Relaxed structures from a DFT study of Si on Y's site next to interstitial H in Y2O3 (Ia-3)

They can include metastable forms, forms that only their symmetry keeps from distorting, and reference structures, such as a clean host or a free molecule. Many lattices were held, and may come from another functional. Learned potentials proposed many of the starting structures, and made any amorphous part.

A supercell with the defect (1 H, 48 O, 1 Si and 31 Y atoms), relaxed in r2SCAN:
81
Lattice="0 10.6089 0 0 0 -10.6089 -10.6089 0 0" pbc="T T T"
Y -7.966 2.983 -10.603
Y -5.33 5.312 -10.58
Y -0.003 5.301 -10.605
Y -2.673 7.605 -10.594
O -3.819 3.91 -9.551
O -6.78 1.402 -9.508
O -9.12 6.674 -9.547
O -1.522 9.226 -9.536
O -6.31 9.117 -9.292
O -1.057 1.482 -9.214
O -9.571 3.803 -9.222
O -4.289 6.808 -9.208
O -3.925 1.043 -9.14
O -6.686 4.231 -9.087
O -1.385 6.343 -9.107
O -9.25 9.561 -9.126
Y -5.263 2.656 -8.305
Y -0.004 7.947 -8.287
Y -2.304 0.04 -7.961
Y -3.012 5.334 -7.954
Y -7.638 10.552 -7.983
Y -8.308 5.289 -7.935
Y -10.58 2.649 -7.596
Y -5.398 7.973 -7.58
O -9.144 1.073 -6.784
O -1.394 4.247 -6.788
O -6.662 6.282 -6.797
O -4.263 3.836 -6.686
O -9.606 6.763 -6.667
O -1.101 9.134 -6.706
O -7.071 9.028 -6.628
O -4.102 9.896 -6.569
O -6.017 1.264 -6.507
O -3.824 6.769 -6.378
O -1.47 1.381 -6.348
O -9.105 3.903 -6.32
Si -5.028 0.276 -5.58
Y -2.649 3.001 -5.346
Y -10.602 5.275 -5.278
Y -5.294 5.335 -5.282
Y -7.976 7.601 -5.304
Y -10.579 10.587 -5.315
Y -7.94 2.276 -5.211
Y -2.626 8.275 -5.248
H -5.866 10.047 -4.741
O -4.039 1.202 -4.592
O -6.797 3.988 -4.299
O -1.485 6.662 -4.257
O -9.109 9.219 -4.25
O -9.632 1.493 -3.946
O -1.074 3.781 -3.922
O -6.359 6.805 -3.914
O -3.904 4.205 -3.83
O -9.256 6.326 -3.781
O -1.317 9.602 -3.814
O -3.98 8.843 -3.723
O -6.885 1.323 -3.537
Y -5.361 2.678 -2.971
Y -10.606 7.951 -2.983
Y -3.027 10.516 -2.668
Y -8.313 0 -2.634
Y -7.626 5.307 -2.647
Y -2.323 5.299 -2.643
Y -0.015 2.632 -2.301
Y -5.305 7.938 -2.296
O -1.4 1.016 -1.503
O -4.23 1.481 -1.465
O -9.24 4.243 -1.487
O -3.942 6.309 -1.458
O -6.694 9.555 -1.5
O -6.352 3.82 -1.358
O -1.062 6.79 -1.369
O -9.589 9.086 -1.353
O -9.149 1.363 -1.004
O -1.503 3.918 -1.039
O -6.828 6.658 -1.022
O -3.811 9.252 -0.978
Y -5.326 0.011 -0.03
Y -2.654 2.291 -0.028
Y -7.962 8.288 -0.004
Y -0.028 10.583 -0.007

A supercell with the defect (1 H, 48 O, 1 Si and 31 Y atoms), relaxed in HSE06:
81
Lattice="0 10.6089 0 0 0 -10.6089 -10.6089 0 0" pbc="T T T"
Y -7.966 2.984 -10.603
Y -5.33 5.312 -10.582
Y -0.005 5.299 -10.604
Y -2.672 7.602 -10.592
O -3.823 3.911 -9.554
O -6.774 1.399 -9.51
O -9.127 6.673 -9.546
O -1.519 9.227 -9.535
O -6.317 9.118 -9.29
O -1.055 1.481 -9.215
O -9.567 3.803 -9.222
O -4.286 6.803 -9.208
O -3.918 1.046 -9.148
O -6.686 4.231 -9.09
O -1.387 6.346 -9.107
O -9.25 9.559 -9.128
Y -5.258 2.658 -8.316
Y -0.005 7.947 -8.289
Y -2.293 0.046 -7.962
Y -3.017 5.337 -7.954
Y -7.639 10.546 -7.983
Y -8.311 5.288 -7.937
Y -10.577 2.65 -7.592
Y -5.408 7.967 -7.58
O -9.139 1.073 -6.778
O -1.393 4.249 -6.786
O -6.666 6.282 -6.795
O -4.259 3.844 -6.691
O -9.601 6.758 -6.668
O -1.098 9.139 -6.704
O -7.08 9.019 -6.637
O -4.099 9.904 -6.579
O -6.01 1.275 -6.509
O -1.461 1.386 -6.35
O -3.83 6.774 -6.378
O -9.11 3.903 -6.323
Si -5.018 0.286 -5.59
Y -2.646 3.012 -5.351
Y -10.602 5.278 -5.279
Y -5.3 5.332 -5.284
Y -7.979 7.6 -5.305
Y -10.581 10.588 -5.308
Y -7.947 2.275 -5.201
Y -2.625 8.274 -5.242
H -5.855 10.056 -4.752
O -4.03 1.206 -4.599
O -6.795 3.986 -4.292
O -1.481 6.663 -4.255
O -9.112 9.22 -4.247
O -9.631 1.49 -3.943
O -1.073 3.786 -3.923
O -6.362 6.801 -3.915
O -3.905 4.206 -3.834
O -9.256 6.329 -3.782
O -1.318 9.596 -3.814
O -3.972 8.833 -3.714
O -6.895 1.332 -3.529
Y -5.367 2.679 -2.97
Y -10.604 7.95 -2.983
Y -3.029 10.505 -2.662
Y -8.314 0.001 -2.63
Y -7.626 5.309 -2.646
Y -2.32 5.299 -2.643
Y -0.017 2.632 -2.297
Y -5.304 7.934 -2.295
O -1.401 1.018 -1.499
O -4.231 1.474 -1.47
O -9.24 4.242 -1.482
O -3.941 6.312 -1.453
O -6.694 9.551 -1.496
O -6.354 3.824 -1.359
O -1.063 6.787 -1.368
O -9.585 9.086 -1.353
O -9.155 1.364 -1.007
O -1.501 3.917 -1.042
O -6.827 6.657 -1.024
O -3.815 9.247 -0.978
Y -5.325 0.004 -0.027
Y -2.655 2.287 -0.032
Y -7.963 8.288 -0.005
Y -0.027 10.583 -0.007

A supercell with the defect (1 H, 48 O, 1 Si and 31 Y atoms), relaxed in PBEsol:
81
Lattice="0 10.6089 0 0 0 -10.6089 -10.6089 0 0" pbc="T T T"
Y -7.966 2.988 -10.602
Y -5.33 5.31 -10.583
Y -0.004 5.3 -10.605
Y -2.672 7.598 -10.593
O -3.827 3.909 -9.552
O -6.773 1.4 -9.507
O -9.13 6.675 -9.545
O -1.514 9.225 -9.535
O -6.317 9.12 -9.29
O -1.057 1.478 -9.213
O -9.568 3.808 -9.22
O -4.287 6.797 -9.209
O -3.919 1.046 -9.148
O -6.689 4.23 -9.096
O -1.389 6.346 -9.112
O -9.246 9.557 -9.129
Y -5.26 2.657 -8.315
Y -0.006 7.947 -8.293
Y -2.293 0.044 -7.961
Y -3.02 5.334 -7.955
Y -7.636 10.549 -7.982
Y -8.315 5.288 -7.937
Y -10.58 2.65 -7.589
Y -5.403 7.967 -7.578
O -9.145 1.076 -6.776
O -1.396 4.247 -6.782
O -6.668 6.285 -6.792
O -4.259 3.843 -6.69
O -9.6 6.759 -6.669
O -1.1 9.141 -6.705
O -7.064 9.028 -6.626
O -4.094 9.889 -6.579
O -6.025 1.274 -6.514
O -1.461 1.385 -6.35
O -3.832 6.769 -6.379
O -9.116 3.905 -6.323
Si -5.029 0.276 -5.58
Y -2.647 3.011 -5.348
Y -10.603 5.279 -5.279
Y -5.298 5.332 -5.282
Y -7.978 7.596 -5.306
Y -10.582 10.587 -5.311
Y -7.946 2.274 -5.206
Y -2.626 8.277 -5.245
H -5.876 10.035 -4.73
O -4.03 1.21 -4.584
O -6.793 3.985 -4.292
O -1.479 6.667 -4.252
O -9.115 9.217 -4.246
O -9.629 1.487 -3.941
O -1.074 3.791 -3.921
O -6.363 6.798 -3.913
O -3.904 4.204 -3.836
O -9.255 6.328 -3.787
O -1.319 9.596 -3.816
O -3.982 8.848 -3.723
O -6.885 1.322 -3.545
Y -5.364 2.677 -2.973
Y -10.605 7.951 -2.987
Y -3.031 10.51 -2.662
Y -8.318 0.002 -2.631
Y -7.622 5.308 -2.646
Y -2.316 5.298 -2.643
Y -0.016 2.633 -2.294
Y -5.303 7.935 -2.291
O -1.4 1.018 -1.494
O -4.229 1.472 -1.464
O -9.239 4.241 -1.479
O -3.939 6.314 -1.454
O -6.696 9.551 -1.493
O -6.356 3.825 -1.363
O -1.065 6.784 -1.37
O -9.586 9.092 -1.354
O -9.154 1.365 -1.009
O -1.497 3.916 -1.041
O -6.822 6.658 -1.024
O -3.818 9.245 -0.98
Y -5.327 0.007 -0.027
Y -2.654 2.284 -0.029
Y -7.962 8.291 -0.005
Y -0.026 10.584 -0.006

A supercell with the defect (1 H, 48 O, 1 Si and 31 Y atoms), relaxed in RPBE:
81
Lattice="0 10.6089 0 0 0 -10.6089 -10.6089 0 0" pbc="T T T"
Y -7.967 2.981 -10.602
Y -5.332 5.313 -10.577
Y -0.002 5.302 -10.607
Y -2.674 7.605 -10.594
O -3.817 3.911 -9.554
O -6.784 1.399 -9.512
O -9.115 6.672 -9.55
O -1.531 9.228 -9.538
O -6.305 9.111 -9.296
O -1.054 1.487 -9.216
O -9.576 3.797 -9.226
O -4.292 6.813 -9.21
O -3.927 1.037 -9.135
O -6.686 4.233 -9.078
O -1.383 6.337 -9.101
O -9.255 9.566 -9.118
Y -5.264 2.655 -8.304
Y -0.006 7.946 -8.286
Y -2.305 0.04 -7.96
Y -3.013 5.333 -7.954
Y -7.641 10.554 -7.984
Y -8.308 5.289 -7.935
Y -10.581 2.649 -7.596
Y -5.396 7.977 -7.579
O -9.147 1.073 -6.792
O -1.393 4.25 -6.792
O -6.659 6.281 -6.805
O -4.267 3.83 -6.682
O -9.609 6.77 -6.662
O -1.096 9.129 -6.704
O -7.07 9.038 -6.618
O -4.108 9.887 -6.584
O -6.027 1.279 -6.5
O -3.817 6.766 -6.377
O -1.474 1.378 -6.341
O -9.1 3.906 -6.318
Si -5.037 0.268 -5.572
Y -2.649 3 -5.345
Y -10.6 5.273 -5.277
Y -5.293 5.336 -5.282
Y -7.975 7.602 -5.304
Y -10.577 10.586 -5.316
Y -7.936 2.274 -5.213
Y -2.624 8.273 -5.25
H -5.876 10.035 -4.73
O -4.025 1.196 -4.582
O -6.802 3.991 -4.304
O -1.49 6.658 -4.261
O -9.1 9.222 -4.254
O -9.632 1.501 -3.95
O -1.071 3.773 -3.923
O -6.355 6.813 -3.918
O -3.905 4.208 -3.824
O -9.259 6.322 -3.773
O -1.313 9.608 -3.807
O -3.99 8.842 -3.734
O -6.875 1.313 -3.538
Y -5.359 2.679 -2.969
Y -10.606 7.951 -2.983
Y -3.03 10.517 -2.672
Y -8.312 0 -2.635
Y -7.626 5.307 -2.647
Y -2.323 5.298 -2.642
Y -0.015 2.631 -2.3
Y -5.305 7.939 -2.298
O -1.399 1.013 -1.509
O -4.232 1.488 -1.461
O -9.242 4.245 -1.494
O -3.947 6.304 -1.465
O -6.691 9.558 -1.508
O -6.347 3.813 -1.354
O -1.06 6.799 -1.367
O -9.592 9.077 -1.35
O -9.143 1.358 -0.999
O -1.508 3.922 -1.033
O -6.836 6.654 -1.017
O -3.804 9.255 -0.977
Y -5.328 0.012 -0.032
Y -2.655 2.291 -0.028
Y -7.962 8.287 -0.003
Y -0.032 10.581 -0.009
